crystal  space group  system  method  remark  result
tetragonal (P42/nmc) HfO2 with Sc on 6.25% of the cation sites and compensating vacancies on 1.56% of the O sites  -  clamped to the polar phase's (111) plane at +1% biaxial strain, in its own lowest orientation, one quasi-random Hf30Sc2O63 cell  LDA  not checked against measurements; the tetragonal cell is distorted, and is tetragonal only on average  mean optical permittivity 5.12
the reaction cyclo[CCHCHCHCHCH]* → cyclo[CCCHCHCHCH]* + H* on Mo/N-terminated β-Mo2N(001)  -  -  harmonic transition-state theory on rev-vdW-DF2  this method missed its lab check on barriers  log10 of the forward rate constant in s⁻¹ (200 °C) 9.8; log10 of the forward rate constant in s⁻¹ (300 °C) 10.5; log10 of the forward rate constant in s⁻¹ (400 °C) 10.9; log10 of the backward rate constant in s⁻¹ (300 °C, per site at unit coverages) 8.1
diamond cubic Si  Fd-3m  Bi–N defect pair (Bi_Si–N_i), charge 0, Cs symmetry, local vibrational mode: the highest of 3  r²SCAN  -  harmonic wavenumber 1022 cm-1; harmonic wavenumber (64-site cell, one k-point) 1030 cm-1; harmonic wavenumber (¹⁵N in place of ¹⁴N at the defect's N) 995 cm-1
wurtzite AlN  P63mc  Co incorporated on the Al sublattice  r2SCAN with HSE06 band edges  less sure for a partly filled d or f shell; a charge may not be stable; the host's gap may be too narrow; this method missed its lab check  transition level above valence band (-1/-2) 5.37 eV; transition level below conduction band (-1/-2) 0.22 eV
a-InGaZnO4 (cooling rate 3 K/ps)  -  Zn atom (bonded to 4 O; 3.58 Å from the defect) at interstitial H (charge -1; as H on metal; nearest metals Zn at 1.8 Å, In at 2.0 Å, Zn at 2.1 Å, Ga at 3.1 Å and Ga at 3.4 Å)  r²SCAN  such values missed their lab check; a learned potential made the glass; usually not the lowest form at this charge; includes a lasting rearrangement of the glass  quadrupole coupling C_Q of ⁶⁷Zn -22.2 MHz; field-gradient asymmetry η 0.17
Ge-H scission by OH⁻ (aq., Ge(SiH3)2(OH)-H cluster for SiGe)  -  associative pathway, 3 additional explicit waters, etchant concentration 1 mol/L  LC-ωPBE-D3(BJ)/SMD//B3LYP-D4  this method missed its lab check; the change with temperature is unreliable; rough, as its top isn't a saddle; ωB97M-V's barriers for Ge and SiGe are far above those from measured etch rates  log10 of the Eyring rate per bond in s⁻¹ (80 °C, 1 mol/L of etchant) -4.6
GeI4 adsorption complex on clean Cu(111)  -  coverage 1.14 per nm², reacted: split into GeI (on Cu) and 3 × I (on Cu), 3 Ge-I bonds opened  r2SCAN+rVV10  -  nonlocal dispersion term of the adsorption energy -1.15 eV
InGaZnO4 (R3m) containing 3.1×10²¹ cm⁻³ of Si_Zn defects (25% of Zn sites)  -  crystalline, separate Ga and Zn layers, periodic dopants (q = 0), undoped r2SCAN cell, w/o SOC  LAK on r2SCAN geometries  the same calculation in HSE06 missed its lab check  rise of the absorption edge (undoped host with as many electrons in rigid bands) 2.670 eV; optical effective mass (undoped host with as many electrons in rigid bands) 0.780 m_e; unscreened plasma energy (undoped host with as many electrons in rigid bands) 3.29 eV
Br-covered Mo(110) at a coverage of 10.7 Br atoms/nm², starting from the clean surface  -  0.84 nm² supercell  rev-vdW-DF2//r2SCAN+rVV10  r2SCAN+rVV10 missed its lab check on level shifts  work function 5.13 eV; change in work function from the unmodified surface 0.35 eV
VSi2  P6222  H at a vacancy trap on the Si sublattice, H coordination: 2 V + 1 Si  r²SCAN  -  shortest H-V distance 1.84 Å; shortest H-Si distance 1.94 Å; distance of H from the nearest ideal Si site (a vacated one) 1.06 Å
monoclinic HfO2  P21/c  interstitial Hf, charge +3, spin 1/2, about C1 symmetry, nucleus: Hf with 7 O at 2.00 to 2.24 Å, 2.92 Å from the atom with the most spin  DD-PBE0 on HSE06 geometries  hardly checked against measurements for such a metal; the orbital term is left out, and may be large; the isotropic part lacks core polarization  isotropic ¹⁷⁷Hf hyperfine coupling a -4.52 MHz; axial ¹⁷⁷Hf hyperfine coupling b (A∥ = a + 2b) 1.28 MHz
SiH3(NiPr2) adsorbate on the (101) surface of α-cristobalite SiO2 with a single silanol coverage of 4.9 per nm²  -  undissociated, 0.61 molecules/nm²  ωB97M-V//r2SCAN+rVV10  the same calculation in r2SCAN+rVV10 missed its lab check  adsorption energy (negative if bound) -0.79 eV